| Compound | Space group | System | Theory | Remark | Result |
|---|---|---|---|---|---|
| amorphous In-Ga-Zn oxide (In:Ga:Zn = 1:1:2) | - | In atom (bonded to 6 O at 2.07 to 2.27 Å), defect-free, quenched sample 8 | HSE06 on r2SCAN geometries | such values missed their lab check, which had only other elements; a learned potential made the glass | indium-115 quadrupolar coupling C_Q -165 MHz |
| a shorted capacitor of wurtzite Zn0.67Mg0.33O (0001) between C-ended TaC(111) electrodes | - | 8 cation planes thick, ordered alloy with zigzag chains of the rarer cation, rock-salt TaC strained to fit the film, abrupt single-domain model, planes counted from the interface that the polarization points away from | r2SCAN+rVV10 | not checked against measurements | mean cation Bader charge q_Bader in cation plane 7 1.41 e; mean cation Bader charge q_Bader in cation plane 8 1.36 e |
| hydrogenated amorphous silicon carbonitride (SiCN:H) with 21% H (modelled as Si46N32C26H28) | - | reaction Si-C + H2 → Si-H + H-C of one molecule with one Si-C bond, at one 1.96 Å bond picked as typical, with the attacked Si bonded to 3 N and 1 C, and the leaving C to 4 Si at angles of 111°, 122° and 127° to the bond | transition-state theory on r2SCAN+rVV10 | not checked against measurements; the glass is a bond-switching model; other bonds change too; no tunnelling or back reaction | base-10 logarithm of the ZPE-inclusive rate prefactor in s⁻¹ at 25 °C 11.9; base-10 logarithm of the ZPE-inclusive rate prefactor in s⁻¹ at 400 °C 11.7; base-10 logarithm of the ZPE-inclusive rate prefactor in s⁻¹ at 900 °C 11.5 |
| substitutional Al at a site 1.5 Å below the W(100) surface | - | - | r2SCAN+rVV10 on rescaled rev-vdW-DF2 geometries | the same calculation in rev-vdW-DF2 missed its lab check on pure metals | reaction energy ΔE for host + Al(s) → Al-substituted host + W(s) 0.40 eV; E_seg (vs. equivalent site 4.6 Å deep, negative when this site is preferred) -0.06 eV |
| monoclinic HfO2 | - | Lu_{Hf}-S_{O} complex, charge 0, spin 1/2, on the O site with 3 Hf at a mean 2.08 Å, about C1 symmetry, nucleus: Hf with 6 O at 2.07 to 2.19 Å and 1 S at 2.46 Å, 2.46 Å from the atom with the most spin | r2SCAN on HSE06 geometries | this charge is never the stable one; the isotropic part lacks core polarization | A_iso(¹⁷⁷Hf) -16.6 MHz; ¹⁷⁷Hf anisotropic hyperfine parameter b (A∥ = a + 2b) -0.85 MHz |
| alpha-AlF3 | - | Nb_{Al} | r2SCAN with HSE06 band edges | less sure for a partly filled d or f shell; the host's gap may be too narrow | transition level ε(+/0) measured from the VBM 6.04 eV; transition level ε(+/0) measured down from the CBM 4.48 eV; transition level ε(0/-) measured from the VBM 8.72 eV; transition level ε(0/-) measured down from the CBM 1.79 eV |
| Ga-site vacancy close to the Al2SiO5/GaN(0001) interface | - | 3.5 Å deep in GaN, interface 1, Ga-face (0001) GaN/Al2SiO5 | r2SCAN | one site in one model; a metastable level in HSE06; the same calculation in HSE06 missed its lab check | (0/-1) charge transition level above the VBM of GaN 1.04 eV; (-1/-2) charge transition level above the VBM of GaN 1.40 eV |
| amorphous Ga-Zn oxide (Ga:Zn = 1:2) | - | O atom (neighbours Zn at 1.94 Å (which has 4 O), Zn at 1.95 Å (4 O), Zn at 1.96 Å (4 O), Zn at 2.10 Å (5 O)), defect-free, quenched sample 3, 1 eV broadening, energy scale calibrated to ZnO's measured peak | r2SCAN with a full core hole | such values missed their lab check; a learned potential made the glass | O K-edge XANES onset energy at σ = 0.25 Mb 532.05 eV; centre of gravity of the oxygen K-edge X-ray absorption spectrum over 528–548 eV 538.57 eV; photon energy of the 1st of 2 absorption maxima at the oxygen K edge 536.8 eV; O K-edge XAS peak position (peak 2 of 2) 546.0 eV |
| non-crystalline In–Ga–Zn oxide with [In]:[Ga]:[Zn] = 5:1:3 | - | Ga atom (bonded to 4 O; to 5 O without the defect; 3.56 Å from the defect) at an O vacancy holding one H (charge -1; as H on metal; the missing O was bonded to 2 In and 2 Zn; nearest metals In at 1.7 Å, In at 2.0 Å, Zn at 2.3 Å, Zn at 2.9 Å and Ga at 3.6 Å) | LAK on r2SCAN geometries | such values missed their lab check; a learned potential made the glass; it may ionize in a larger cell; metals trap two of the electrons, and in HSE06 such forms are almost never as stable as charge +1 | ⁷¹Ga quadrupole coupling C_Q (eQV_zz/h) 9.1 MHz |
| interstitial H near the interface of pseudomorphic In0.5Ga0.5P on GaAs(001) | - | 0.4 Å into the GaAs from interface 1, bonded to 1 P at charge +1, bonded to 1 Ga at charge -1 | HSE06 | one site in one model | net spin polarization N↑ − N↓ in charge state +1 0.00 μB; shortest bond distance from the H atom, to a neighbouring P, charge state +1 1.426 angstrom; IAO partial charge on H (charge state +1) -0.02 e |
| indium gallium oxide (amorphous, 1 In per 5 Ga) | - | O atom (bonded to 3 Ga; 2.76 Å from the defect) at an O vacancy holding one H (charge +1; as H on metal; the missing O was bonded to 4 Ga; nearest metals Ga at 1.9 Å, Ga at 2.1 Å, Ga at 2.5 Å, Ga at 2.7 Å and Ga at 3.0 Å) | r2SCAN | such values missed their lab check; a learned potential made the glass; the structure isn't a minimum in HSE06; includes a lasting rearrangement of the glass | ¹⁷O C_Q 6.84 MHz; EFG asymmetry parameter η 0.25 |
| GaP | F-43m | In_Ga at the P-core Lomer edge dislocation, Burgers vector 1/2⟨110⟩, line along ⟨110⟩, glide plane (001), core structure: 5/7 ring, one defect per 15.4 Å of line | r2SCAN | this method missed its lab check in Si; the crystal between the cell's cores is strongly sheared | Eb to the dislocation (q = 0, Eb > 0 attractive) 0.66 eV |
| non-crystalline In–Ga–Zn oxide with [In]:[Ga]:[Zn] = 5:1:6 | - | O atom (bonded to 1 In and 3 Zn; 2.61 Å from the defect) at an O vacancy holding two H (charge 0; as two H on metals; the missing O was bonded to 1 In and 2 Zn; nearest metals Zn at 1.9 Å, In at 2.1 Å, Zn at 2.1 Å, Zn at 2.8 Å and Zn at 3.0 Å) | LAK on r2SCAN geometries | such values missed their lab check; a learned potential made the glass; includes a lasting rearrangement of the glass | ¹⁷O C_Q -1.75 MHz |
| Zn at the coincidence interface of Mo(110) with Si-terminated 3C-SiC(111) | - | one solute atom per 0.84 nm², matched at 6:5 surface cells, rotated by 19.5°, SiC strained by 2.3% and 0.2% | PBEsol | the same calculation in r2SCAN missed its lab check; an idealized interface, with no sites tried inside the SiC | Δ(2γ_int) per solute atom in the Rice-Wang model, solute on the Mo fracture surface (negative = embrittling) -1.18 eV |
| α-quartz O2Si | - | C_{O}-V_{O} complex, μ_tot(q = +2) = 0 μB, μ_tot(q = +1) = 1 μB | r2SCAN | an unsure charge correction; such barriers missed their lab check, and real ones can be far lower | hole capture barrier Eb (classical, CCD, initial charge state q = +1) 0.14 eV; Marcus barrier for hole capture in charge state +1 0.15 eV |
| Ga_Ru in a-Ru80P20 | - | averaged over the different sites | r2SCAN | not checked against measurements; a learned potential made the glass; sites were chosen for an easy hop of the host's atom | Eb(solute–V_Ru), neighbouring pair, positive for attraction 0.24 eV |
| α-Al2O3 (0001) (hydroxylated, bridging OH: 15.3 nm⁻²) | - | O atom (in C4H10AlO4; bonded to 2 O) of the adsorbed product of the step O-AlMe(OiPr)* + O3 → O-AlMe(OCMe2-OOOH)* (earlier: AlMe2(OiPr) monomer binds at O-H and loses Me as CH4), surface concentration Γ = 0.73 nm⁻² | r2SCAN ΔSCF on r2SCAN+rVV10 geometries | not checked against measurements; the product may have lower forms; less sure, as electrons probably drifted into a level that the hole pulls down | oxygen 1s core-level binding-energy shift relative to O bonded to 2 O in gaseous O3 -8.38 eV; O 1s final-state (relaxation) shift relative to O bonded to 2 O in gas-phase O3 -2.21 eV |
| Mo((CH3)3CN)2Cl2 adsorbed on Mo(110) precovered with 9.1 CO per nm² | - | cell cross-section 1.75 nm^2 | r2SCAN+rVV10//rev-vdW-DF2 | the same calculation in rev-vdW-DF2 missed its lab check on clean surfaces; the surface itself rearranges; the layer rearranges into a higher form than its reference, and a lower one may exist; it may split as it lands; a ligand has nearly left the adsorbed molecule; an adsorbed state may be short-lived | E_ads − E_ads(clean surface), positive if weaker 3.00 eV |
| YAG (Al5O12Y3) | - | Re_{Al}, lattice site of multiplicity 16 and Wyckoff letter a, bonded to 6 O, bond lengths averaging 1.92 Å | HSE06 | - | shortest Re–O separation, defect charge +4 1.86 angstrom; Re off-site displacement, q = +4 0.00 angstrom; shortest Re–O separation, defect charge +3 1.89 angstrom; Re off-site displacement, q = +3 0.00 angstrom; shortest Re–O separation, defect charge +2 1.93 angstrom; Re off-site displacement, q = +2 0.00 angstrom |
| 4H-CSi | - | As_{Si}-Be_{Si} complex, 4H polytype, charge 0, spin 1/2, on the hexagonal site of Si and the quasi-cubic site of Si, about C1 symmetry, nucleus: C with 3 Si at 1.86 Å, with the most spin | r2SCAN on HSE06 geometries | - | Voronoi atomic spin population ρ 0.543 electrons |
| bare TiN(100) | - | one impact of a neutral 25 eV F atom, incident along the normal, aimed at a point 0.1 Å from the highest Ti atom, on a line that passes 0.10 Å from Ti 0.2 Å below the top and 0.10 Å from N 2.2 Å below the top, slab at 0 K | r2SCAN molecular dynamics | not checked against measurements; one trajectory, not a mean | residual broken-bond count in the slab 0.00 |
| K_Ni in a-Ni60Nb40 | - | averaged over the different sites | PBEsol on r2SCAN geometries | not checked against measurements; a learned potential made the glass; only 2 sites gave a value | site-substitution energy against elemental bulk K and Ni 5.69 eV |
| CH3O* dissociation to CH3* + O* over Si-terminated HfSi(210) (lattice constants b < c < a) | - | - | rev-vdW-DF2 | a structure isn't fully relaxed | transition-state C–O bond length for the bond being broken 1.96 angstrom; rigid-slab imaginary frequency at the first-order saddle point, given as a positive number 478 cm-1; net QTAIM charge on the adsorbate in the transition state -1.19 e; ZPE difference between transition state and initial state -0.12 eV |
| NH3-mediated Si–O bond scission in the SiO2 model cluster Si(OSiH3)3-OH in water | - | plus 3 explicit H2O, etchant conc. 1 M, proceeding associatively | ωB97M-V/C-PCM//B3LYP-D4 | this method missed its lab check | ΔG(separated reactants → reactant complex) at 25 °C 28.7 kJ mol⁻¹; free energy of the second transition state (2 hydrogen transfers) with respect to the isolated reactants at 25 °C 140.7 kJ mol⁻¹; G(INT2, adduct) − G(separated reactants) at 25 °C 137.3 kJ mol⁻¹; G_rel of the 3rd TS (H transfer, T = 25 °C, zero at separated reactants) 140.2 kJ mol⁻¹ |